r2SCAN gives GaNiLi$_2$ (F$\bar{4}$3m) a volume of 12.4 Å³/atom.